DFT results

compound	symmetry	case	method	remark	substitution energy [eV]
ZrFe3B2	P6/mmm	S substituting for B, 1 in 12	HSE06 hybrid DFT	doubtful: it includes the strain energy of another functional's geometry	0.39
Sc2RuZn4	P4/nmm, no. 129	zinc-site gallium (Ga_{Zn}), 1 in 16	DFT (PBEsol)	-	-0.39
Zn2TiO4	P4322	Sn substituting for Zn (6-fold site), 1 in 8	vdW-DF2	doubtful: it includes the strain energy of another functional's geometry	3.26
galena (PbS)	Fm-3m	Er substituting for Pb, 1 in 16	PET-OMat-S (machine-learned potential)	-	-3.26
Sc6Ga2N	Fm-3m, no. 225	gallium-site zinc (Zn_{Ga}), 1 in 8	DFT (PBEsol)	-	0.77
A15 Cr3Rh	-	chromium-site titanium (Ti_{Cr}), 1 in 24	DFT (PBEsol)	-	-0.76
La5Sn3O	Fmmm	S substituting for O, 1 in 4	r2SCAN meta-GGA	doubtful	3.04
Ti5Se4	I4/m, no. 87	titanium-site strontium (Sr_{Ti}) (12-fold site), 1 in 15	SOGGA11	doubtful: it includes the strain energy of another functional's geometry	3.98
InGaZnO4	R3m, no. 160	zinc-site calcium (Ca_{Zn}), 1 in 4	MACE-MPA-0 (machine-learned potential)	-	-2.75
alpha-PbO2-type SnO2	-	tin-site calcium (Ca_{Sn}), 1 in 8	r2SCAN+rVV10	-	2.15
TiV5W2	I4/mmm	Ta substituting for Ti, 1 in 4	r2SCAN+D3(BJ)-ATM	-	-0.09
Cd2SnO4	Pbam, no. 55	cadmium-site lead (Pb_{Cd}), 1 in 8	HSE06 hybrid DFT	doubtful: it includes the strain energy of another functional's geometry	0.83
zircon GdVO4	-	gadolinium-site zirconium (Zr_{Gd}), 1 in 6	DFT (PBEsol)	-	1.48
trigonal Ga5InP3As3	No. 156	Er at the In position, 1 out of 4	r2SCAN meta-GGA	-	-1.51
C15 NbCr2	Fd-3m, no. 227	chromium-site silicon (Si_{Cr}), 1 in 16	r2SCAN meta-GGA	-	-2.14
Pb3SnSe2Te2	P4mm, no. 99	tin-site lithium (Li_{Sn}), 1 in 4	PET-OMAD-S (machine-learned potential)	doubtful: it includes the strain energy of another functional's geometry	-0.97
Zr3Fe2Si3	Cmcm	Sn substituting for Si (next to 2 Fe and 7 Zr), 1 in 18	HSE06 hybrid DFT	-	1.21
B1 NpSb	-	antimony-site tin (Sn_{Sb}), 1 in 16	DFT-LDA	doubtful: it includes the strain energy of another functional's geometry	1.22
stannite Cu2ZnSiTe4	-	silicon-site indium (In_{Si}), 1 in 4	HSE06 hybrid DFT	doubtful: it includes the strain energy of another functional's geometry	-0.32
HfIrAl2	Cmcm, no. 63	iridium-site nickel (Ni_{Ir}), 1 in 8	r2SCAN+rVV10	doubtful: it includes the strain energy of another functional's geometry	0.68
AuCu2Zn	I4/mmm	In substituting for Au, 1 in 8	r2SCAN meta-GGA	doubtful	0.65
Zr3S3Se2Te	P3m1, no. 156	zirconium-site scandium (Sc_{Zr}) (next to 6 S), 1 in 12	HSE06+D3(BJ)	-	0.02
L12 VCo3	-	vanadium-site bismuth (Bi_{V}), 1 in 8	DFT (PBEsol)	-	2.93
ZnAs2	P21/c, no. 14	zinc-site antimony (Sb_{Zn}) (site 2 of 2), 1 in 8	DFT (PBEsol)	doubtful	1.68
CdAlSbSe	R3m, no. 160	antimony-site bismuth (Bi_{Sb}), 1 in 16	HSE06 hybrid DFT	-	0.51
Rb3KZn2Ge2	Pm, no. 6	rubidium-site cesium (Cs_{Rb}) (site 3 of 3), 1 in 12	HSE06 hybrid DFT	doubtful: it includes the strain energy of another functional's geometry	0.02
Zn4S3Se	Pmc21	B substituting for Zn (site 2 of 4), 1 in 16	r2SCAN meta-GGA	-	3.96
PtSSe	-	selenium-site arsenic (As_{Se}) (site 2 of 3) in a sheet, 1 in 9	r2SCAN+D3(BJ)	doubtful: it includes the strain energy of another functional's geometry	1.21
delta′-Ti2N	I41/amd, no. 141	titanium-site bismuth (Bi_{Ti}), 1 in 20	DFT (PBEsol)	-	5.19
ferroelectric LiNbO3	R3c, no. 161	lithium-site silicon (Si_{Li}), 1 in 8	SevenNet-0 (machine-learned potential)	-	1.36
monoclinic NiWO4	-	tungsten-site sodium (Na_{W}), 1 in 4	r2SCAN+rVV10	not the ground state; doubtful: it includes the strain energy of another functional's geometry	8.87
Mg2Pd3Sn2	R3m, no. 160	palladium-site silver (Ag_{Pd}) (site 2 of 3), 1 in 12	SCAN	doubtful: it includes the strain energy of another functional's geometry	1.42